Calculated properties

At the r2SCAN meta-GGA level, cubic ZrPd3 in Pm-3m shows an electrical resistivity at 300 K of 16.4 μΩ cm.
According to HSE06 hybrid DFT, InAl2N3 in P3m1 (+2% uniaxial strain along [0001], other dimensions held) has a computed band gap of 2.12 eV.
At the WC level, tetragonal Cs3Au2I in P4/mmm shows a formation energy from the elements of -0.69 eV atom⁻¹.
According to r2SCAN+SOC, orthorhombic Rb2PtS2 in Immm has a formation energy from the elements of -1.11 eV atom⁻¹.
At the HSE06 hybrid DFT level, C40 chromium disilicide in P6222 (-2.4% strain applied along the [0001] axis) shows a computed direct band gap of 1.411 eV. Measurements on unstrained CrSi2 (P6222) find a smallest direct gap of 0.67 eV (optical absorption).
At the DFT (PBEsol) level, monoclinic GdSiO in C2/m (+1% strain applied along the [11-20] axis) shows a maximum zone-centre phonon frequency ω_max of the modelled cell of 485.3 cm⁻¹, a maximum site-projected spin moment of 6.800 Bohr magnetons, an E_strain of 0.868 meV atom⁻¹ and a tension-positive uniaxial stress of 1.602 GPa.
At the HSEsol level, hexagonal BaSr in P-6m2 shows a DOS within ~0.2 eV of EF of 1.235 states/eV per atom and an avg. Fermi velocity vF of 2.742 10⁵ m/s.
At the evGW0@PBEsol level, chalcopyrite magnesium silicon nitride shows a computed band gap of 4.95 eV. Experiment gives MgSiN2 (Pna21) a band gap of 5.6 eV (X-ray emission and absorption).
At the PET-OMat-S (machine-learned potential) level, tetragonal Ta2Pt in I4/mcm shows a bulk modulus B of 229 GPa.
At the DFT (PBEsol) level, orthorhombic CoMo3 in Immm (remark: without LO-TO splitting) shows a highest-frequency Γ mode without LO–TO splitting of 269 cm⁻¹.
According to PET-MAD-S 1.6 (machine-learned potential), orthorhombic ScIn2AlN4 in Cmmm has a Voigt–Reuss–Hill shear modulus of 125.4 GPa, a polycrystalline Young's modulus (Hill) of 314.4 GPa, a Hill-averaged Poisson ratio of 0.254, a polycrystalline longitudinal sound velocity of 7.571 km/s, a polycrystalline shear wave velocity of 4.349 km/s and an elastic Debye temperature θD of 642.8 K.
According to MS0, tetragonal As2O2Se in I4/mmm has a DOS within ~0.2 eV of EF of 0.044 states/eV per atom.
At the TASK level, monoclinic Mg2Zn2Se3Te in Cm shows a CBM effective mass of 0.23 m0.
At the DFT-LDA level, monoclinic Hg3ZnSeS2Te in Cm shows an elastic Debye temperature θD of 171.2 K.
According to AM05, hexagonal AgInSn in P63mc has a formation energy from the elements of 0.03 eV atom⁻¹.
According to DFT (PBEsol), orthorhombic WMo2CoRu in Fmm2 has a DOS within ~0.4 eV of EF of 1.049 states/eV per atom and a maximum zone-centre phonon frequency ω_max of the modelled cell of 247.4 cm⁻¹.